Computed values

HSE06 ΔSCF on r²SCAN+rVV10 geometries predicts that a C atom (in CH3F4W; bonded to 3 H and W) of the adsorbed product of the step O-WF5* + AlMe3 → O-WMeF4* + AlMe2F (earlier: WF6 binds at O-H and loses F as HF) on SiO2(101) (α-cristobalite, single SiOH: 4.9 nm⁻²) (adsorbate coverage of 0.61 per nm²) (remark: not checked against measurements; the product may have lower forms) has a core-level C 1s binding-energy shift (relative to C bonded to 3 H and Al in gaseous AlMe3) of 0.53 eV.

harmonic transition-state theory on optB88-vdW//rev-vdW-DF2 predicts that the reaction Ru(C2H5)Cp(CO)2* → Ru(C2H5)(CO)2* + (Cp)* on Ru(0001) precovered with 10.1 O per nm² (surface cell area 1.59 nm²) (remark: the same calculation in rev-vdW-DF2 missed its lab check on clean surfaces' barriers; a lower path may have been missed; DFT didn't follow the whole path; may be too fast, as any rise to the separated fragments isn't counted) has a log10 of the forward rate constant in s⁻¹ (200 °C) of -0.5, a log10 of the forward rate constant in s⁻¹ (300 °C) of 2.3, a log10 of the forward rate constant in s⁻¹ (400 °C) of 4.2 and a log10 of the reaction probability per collision from the gas (300 °C, if the layer doesn't block it) of -7.5.

RPBE//rev-vdW-DF2 predicts that the reaction HCl* → Cl* + H* on Si-terminated NbSi2(10-12) precovered with 13.7 F per nm² (1.53 nm² cell) (remark: not checked against measurements; the surface itself rearranges; may include a further rebuilding of the surface) has a reaction energy (each species adsorbed separately) of -0.32 eV.

r²SCAN ΔSCF on r²SCAN+rVV10 geometries predicts that a C atom (bonded to O and Co, and to O of the surface) of intact adsorbed CoCp(CO)2 on pristine monoclinic HfO2(-111) (adsorbate coverage of 0.76 per nm²) (remark: not checked against measurements; less sure, as electrons probably drifted into a level that the hole pulls down) has a core-level C 1s binding-energy shift (relative to C bonded to O and Co in gaseous CoCp(CO)2) of -0.71 eV and a final-state (screening) part of the C 1s shift (relative to C bonded to O and Co in gaseous CoCp(CO)2) of -1.65 eV.

DD-r²SCAN gives the V_{C}-S_{C} complex in carbon (C) (Fd-3m, cubic) (ground-state configuration in each charge state) a transition level above valence band (-1/-2) of 4.82 eV, a pressure coefficient of the transition level's height above the valence band (-1/-2) of 11 meV/GPa and a pressure coefficient of the transition level's depth below the conduction band (-1/-2) of -5 meV/GPa.

optB86b-vdW on r²SCAN geometries predicts that Rh migration by the vacancy mechanism in WSi2 (I4/mmm) (on W's site, paired with a vacancy of W) (remark: not checked against measurements; may not be converged with the cell's size) has a solute-vacancy binding energy (positive if they attract) of 0.25 eV.

rev-vdW-DF2 gives C2H5 adsorbed on Rh(111) precovered with 1.9 (Cp) per nm² (1.57 nm² cell) (remark: this method missed its lab check on clean surfaces; the clean surface's cell may differ in width) a change in adsorption energy from the clean surface (positive if weaker) of 0.03 eV.

DFT (PBEsol) gives cobalt at a Σ5 (001) twist grain boundary in face-centered cubic iridium (1.35 solute atoms/nm²) (remark: the same calculation in r2SCAN missed its lab check) a segregation energy from its most stable site in bulk Ir (negative if bound) (most stable site) of -0.23 eV.

r²SCAN+rVV10 gives a C atom (in CO2; bonded to 2 O, and to Si of the surface) of reacted CO2 (inserted into a surface Si-Si bond) on Si(100)-(2×1) slab with one NH2 at the same end of every dimer in a row and one H at the opposite end (adsorbate coverage of 0.85 per nm²) (remark: other products may be lower) a shortest bond length C-O of 1.21 Å, a longest bond length C-O of 1.35 Å, a bond length C-Si (to the surface) of 1.93 Å and a height above the adsorbate-free surface's top heavy atom of -0.2 Å.

RPBE on r²SCAN+rVV10 geometries predicts that a shorted BaTiO3-based FeCAP (P4mm phase, (001) orientation) with Pt(001) electrodes (17 cation planes thick, ending in TiO2, fcc Pt strained to fit the film, abrupt single-domain model, with Al in place of all the outermost cations at its top interface, polarized toward the top interface, reached by spontaneous reversal from the opposite polarity) (remark: not checked against measurements; carriers spilled into the film in r2SCAN+rVV10, so barriers and fields reflect a pinned band edge, not the interface; carriers spilled into the film in r2SCAN+rVV10, so barriers and fields reflect a pinned band edge, not the interface in the reference capacitor) has a shift of the top interface's electron barrier from the stoichiometric interface's (with the stoichiometric capacitor polarized the opposite way) of -0.45 eV.

DD-PBE0 on HSE06 geometries predicts that the Li_{Ga}-Be_{Ga} complex in beta-gallium sesquioxide (C2/m, monoclinic) (charge 0, spin 1/2, on the Ga site with 4 O at a mean 1.84 Å and the Ga site with 4 O at a mean 1.84 Å, about C1 symmetry, nucleus: Ga with 4 O at 1.82 to 1.86 Å, 3.14 Å from the atom with the most spin) (remark: the isotropic part lacks core polarization) has an isotropic ⁶⁹Ga hyperfine coupling a of -40.3 MHz and an axial ⁶⁹Ga hyperfine coupling b (A∥ = a + 2b) of 0.67 MHz.

DD-PBE0 on HSE06 geometries gives the Mg_{Hf}-C_{O} complex in hafnium zirconate (HfZrO4) (Pc, monoclinic) (polar orthorhombic phase, Hf and Zr in alternate (001) planes, charge -1, spin 1/2, on the O site with 2 Hf and 1 Zr at a mean 2.11 Å, about C1 symmetry, nucleus: Hf with 6 O at 2.10 to 2.38 Å and 1 C at 2.21 Å, 2.21 Å from the atom with the most spin) a net spin on the atom (in its Voronoi cell) of 0.051 electrons.

DFT (LDA) predicts that NaCl-type MgO supercell (16 f.u.) with 1 Nb and 3 Li substituting for Mg (lowest arrangement found, stress-free, space group Fmm2, pseudocubic axes a ≤ b ≤ c, single domain at 0 K and fixed strain) (remark: the same calculation in r2SCAN+rVV10 missed its lab check; r2SCAN+rVV10 misses the rise in permittivity seen in real (Be,Mg)O films) has a mean static permittivity of 13.1, a static permittivity along a of 12.8, a static permittivity along b of 13.2 and a static permittivity along c of 13.2.

PBEsol (partly with r²SCAN force constants) + T-matrix and Boltzmann transport gives C_{Al} in alpha-aluminum(III) oxide (-1 charge state, 1 × 10²⁰ defects per cm³, at 300 K within the relaxation time approximation, excluding scattering by free carriers) (remark: the same calculation in r2SCAN missed its lab check on dopants that give free carriers; the defect's scattering is probably a little low) a phonon frequency (below which 50% of the heat is carried) of 3.8 THz and a phonon mean free path (below which 50% of the heat is carried) of 58 nm.

ωB97M-V/C-PCM//B3LYP-D4 gives the aqueous cleavage of the Sn-O bond of Sn(OH)3-OSi(OH)3 (a cluster model of a silicate of Sn) by F⁻ (3 further explicit waters, etchant at 1 mol/L, a path on which the metal first binds the new group) (remark: this method missed its lab check; includes the metal's uptake of water; the metal may hold too few waters; forms with a further bridge, which can be much lower, were left out) a Gibbs energy of the product complex relative to the separated reactants (25 °C) of -77.2 kJ/mol.

r²SCAN+rVV10 on r²SCAN geometries gives an interstitial Mn in OSG (SiCOH) (a quarter of bridging linkages CH2) (E_F = E_g/2 above the VBM) (remark: not checked against measurements; the glass is a bond-switching model; no lower charge was tried) a most stable charge state of 0.00 e.

r²SCAN with a full core hole gives an O atom (neighbours Ga at 1.90 Å (which has 4 O), Ga at 1.90 Å (5 O), Ga at 2.12 Å (5 O), Zn at 2.14 Å (4 O); 3.09 Å from the defect) at an O vacancy (charge +2; the missing O was bonded to 3 Ga and 1 Zn; nearest metals Ga at 2.1 Å, Ga at 2.3 Å, Ga at 2.8 Å, Zn at 2.9 Å and Ga at 3.1 Å) in gallium zinc oxide (amorphous, 5 Ga per 1 Zn) (remark: such values missed their lab check; a learned potential made the glass; includes a lasting rearrangement of the glass) a shift of the onset of the O K-edge absorption (relative to the same atom without the defect) of 0.33 eV and a shift of the centroid of the O K-edge absorption (relative to the same atom without the defect) of 0.02 eV.

PBEsol on HSE06 geometries gives Ca_{Zr} in baddeleyite (zirconium(IV) oxide) (charge -1, spin 1/2, about C1 symmetry, nucleus: Zr with 7 O at 2.05 to 2.26 Å, 4.77 Å from the atom with the most spin) (remark: this charge is never the stable one) a quadrupole coupling eQVzz/h of ⁹¹Zr of -25.8 MHz and a net spin on the atom (in its Voronoi cell) of 0.001 electrons.

rev-vdW-DF2 predicts that Cs/1H-NbS2 free-standing monolayer with one S2 double vacancy, both S atoms of a column removed (one Cs atom) (remark: the same calculation in r2SCAN+rVV10 missed its lab check; a lower state that displaces an atom of the sheet isn't counted) has a binding energy (at its deepest site, against the free atom, positive if bound) of 3.57 eV, an energy relative to bulk Cs (at its deepest site) of -2.85 eV and an energy relative to an adatom on the pristine sheet (at its deepest site) of 0.21 eV.

HSE06 on r²SCAN+rVV10 geometries gives a rocksalt (RS) Al0.75Sc0.25N supercell with substitutional doping of 2.08 Ca per 100 cations and 2.08 O per 100 anions (no applied stress, one SQS realization with cell contents Al35Sc12CaN47O) (remark: the same calculation in r2SCAN+rVV10 missed its lab check) an energy relative to the wurtzite phase of 170.4 meV per formula unit.

HSE06 ΔSCF on r²SCAN geometries predicts that a Zn atom (with a share of the trapped electrons; neighbours O at 1.89, 1.96 and 2.49 Å; nearest metal Ga at 2.40 Å; 1.46 Å from the defect) at an O vacancy (charge 0; the missing O was bonded to 1 Ga and 2 Zn; nearest metals Zn at 1.5 Å, Ga at 1.7 Å, Zn at 1.9 Å, Ga at 3.2 Å and In at 3.6 Å) in amorphous indium gallium zinc oxide with an atomic ratio of In:Ga:Zn = 1:4:1 (remark: not checked against measurements; a learned potential made the glass; includes a lasting rearrangement of the glass) has a core-level Zn 2p binding-energy shift (relative to its element's mean in the defect-free film) of 0.49 eV.

rev-vdW-DF2 predicts that Cu(hfac)(vtms) adsorbed on Al-terminated θ-CuAl2(001) precovered with 13.7 H per nm² (1.83 nm² cell, hfac: hexafluoroacetylacetonate, vtms: vinyltrimethylsilane, SiC5H12) (remark: this method missed its lab check on clean surfaces; the surface itself rearranges; the layer rearranges into a higher form than its reference, and a lower one may exist; it may split as it lands; may include a further rebuilding of the surface) has an adsorption energy (negative if bound) of -2.68 eV.

binary-encounter-Bethe (BEB) theory on G0W0 levels//ωB97X-D3(BJ) predicts that gaseous HfCl4(NMe3) (name: tetrachloro(trimethylamine)hafnium) (remark: not checked against measurements) has a peak total electron-impact ionization cross section of 28.9 Å² and an electron energy at the peak of the ionization cross section of 71 eV.

r²SCAN on r²SCAN+rVV10 geometries gives a C atom (in C5H2F6O2; bonded to H and 2 C) of reacted hexafluoroacetylacetone (enol) (inserted into a surface Ge-Si bond) on Si0.5Ge0.5(100) with OH and H coadsorbed at the Si and Ge sites, respectively, of every dimer, on alternate sides of the row (adsorbate coverage of 0.82 per nm²) (remark: one random arrangement of the alloy; other products may be lower) a Bader charge of C (ground state) of 0.19 e, a Bader charge of C (with the core hole, counting its charge) of -1.21 e and an adsorbate's gain of Bader electrons with the core hole (which overstates the charge transfer) of 0.23.

r²SCAN on HSE06 geometries predicts that W on Ti's site in rutile TiO2 (P42/mnm) (charge 0, spin 1, about Cs symmetry, nucleus: Ti with 6 O at 1.93 to 2.00 Å, 3.56 Å from the atom with the most spin) (remark: not checked against measurements) has a quadrupole coupling eQVzz/h of ⁴⁷Ti of -8.53 MHz.

DFT (r2SCAN) predicts that Ge-doped AlSb (F-43m, 5.4×10²⁰ cm⁻³, 3.12% of Sb sites substituted) (periodic dopant array, charge state q = 0, cell fixed to the undoped r2SCAN+rVV10 lattice, no SOC) (remark: the same calculation in HSE06 missed its lab check) has an optical effective mass (undoped host with as many holes in rigid bands) of 0.417 m_e and a unscreened plasma energy (undoped host with as many holes in rigid bands) of 1.33 eV.

ωB97M-V/SMD//B3LYP-D4 gives In–O bond cleavage in InCl2(H2O)-OIn(OH)2(H2O) (a cluster model of In2O3) by OH⁻ in aqueous solution (3 extra explicit H2O, [etchant] = 1 M, hydrolysis pathway) (remark: this method missed its lab check; includes the metal's uptake of water; the metal may hold too few waters; forms with a further bridge, which can be much lower, were left out) an electronic energy of the reactant complex relative to the separated reactants of -173.3 kJ/mol, an electronic energy of the transition state relative to the separated reactants (In-O breaks) of -138.4 kJ/mol and an electronic energy of the product complex relative to the separated reactants of -131.1 kJ/mol.

DFT (r2SCAN) predicts that Te on Sb's site at the Sb core of the 30° Shockley partial in GaSb (F-43m) (Burgers vector 1/6⟨112⟩, line along ⟨110⟩, glide plane (111), core structure: glide set, with its core atoms paired along the line, one defect per 17.3 Å of line) (remark: this method missed its lab check in Si; includes the potential of a charged line, which depends on the cell) has a binding energy to the dislocation (positive if they attract, Fermi level 0.09 eV above the valence band) of 0.19 eV and a binding energy to the dislocation (positive if they attract, Fermi level 0.36 eV above the valence band) of 0.73 eV.

r²SCAN+rVV10 gives Gd-doped tetragonal (P42/nmc) HfO2 with Gd on 12.5% of cation sites and compensating vacancies on 3.12% of O sites (epitaxial constraint: polar phase (111), biaxial strain -2%, orientation of lowest energy for this phase, 1 SQS, Hf28Gd4O62) (remark: the tetragonal cell is distorted, and is tetragonal only on average) a mean in-plane stress (positive if tensile) of -4.1 GPa.

G0W0@ωB97X-D3(BJ)//ωB97X-D3(BJ) gives gaseous TiFCl3 (name: trichlorofluorotitanium) (remark: not checked against measurements) a binding energy of occupied level 7 (counted from the highest, with levels of like energy grouped) of 16.5 eV, a binding energy of occupied level 8 (counted from the highest, with levels of like energy grouped) of 25.2 eV and a binding energy of occupied level 9 (counted from the highest, with levels of like energy grouped) of 36.4 eV.

RPBE on rescaled r²SCAN geometries gives F trapped at a vacancy of C in titanium(IV) carbide (TiC) (Fm-3m, cubic) (remark: not checked against measurements) a log10 of the vacancies per host atom needed to trap half of the F (100 °C) of -41.6, a log10 of the vacancies per host atom needed to trap half of the F (400 °C) of -22.8 and a log10 of the vacancies per host atom needed to trap half of the F (800 °C) of -14.1.

a mean-field microkinetic model on rev-vdW-DF2 (worse than guessing on published processes) predicts that thermal ALD of TiSi2 on Si-terminated C49-TiSi2(021) (axes a < c < b) from TiF4, then SiH3CH3 (doses: 10 Pa for 2 s then 100 Pa for 10 s, with 5 s purges) (remark: this model missed its lab check; some by-products' volatility is assumed; saturation is unsure, as dense layers rebuild the surface; no growth of TiSi2, with solid C favoured; that may be false, as this functional puts deposition too far uphill) has a net Si growth per cycle (200 °C) of 0.00 atoms/nm², a net Ti growth per cycle (200 °C) of 0.00 atoms/nm², a net Si growth per cycle (300 °C) of 0.00 atoms/nm², a net Ti growth per cycle (300 °C) of 0.00 atoms/nm², a net Si growth per cycle (400 °C) of 0.00 atoms/nm² and a net Ti growth per cycle (400 °C) of 0.00 atoms/nm².